formula; case; theory; remark; result
clean Ru(0001); "reaction Ru(tmm)(CO)3 → Ru(tmm)(CO)2* + CO* (Ru(tmm)(CO)3 = tricarbonyl(trimethylenemethane)ruthenium) at a full inhibitor layer of 1-octanethiol (bound by OctSH → C8H17S* + ½ H2; 5.7 per nm²), less one molecule per cell,, 1.57 nm² cell"; r2SCAN+rVV10; "the inhibitors move aside, over an unknown barrier; the reference layer relaxed to a lower form"; Bader atomic charge of the C atom taking part in the reaction, at the transition state 0.72 e
H/O/TiN(111) with a full O layer on the next-layer N sites and an H:O ratio of 1:3, H sitting on O; "reaction Ru(cymene)(chd) → C16H21Ru* + H* (by C-H scission; Ru(cymene)(chd) = (1,3-cyclohexadiene)(p-cymene)ruthenium), 0.93 nm² cell"; r2SCAN+rVV10; crowded by its periodic images; "Bader atomic charge of the C atom taking part in the reaction, at the transition state -0.09 e; Bader atomic charge of the H atom taking part in the reaction, at the transition state 0.60 e"
clean Cu(111); "reaction Hf(OiPr)4 → C12H27HfO4* + H* (by C-H scission; Hf(OiPr)4 = tetraisopropoxohafnium) at a full inhibitor layer of acetic acid (bound by AcOH → C2H3O2* + ½ H2; 6.7 per nm²), 1.48 nm² cell"; r2SCAN+rVV10; the inhibitors move aside, over an unknown barrier; "Bader atomic charge of the C atom taking part in the reaction, at the transition state 0.69 e; Bader atomic charge of the H atom taking part in the reaction, at the transition state -0.24 e"